DFT results

* Ag5CuSn2 [Pm]: MACE-MPA-0 (machine-learned potential) bulk modulus K 68 GPa